Computed values

tetragonal Al3Pt (P4/mmm, tetragonal)
functional: PET-OMat-S (machine-learned potential)
formation energy from the elements: -0.46 eV per atom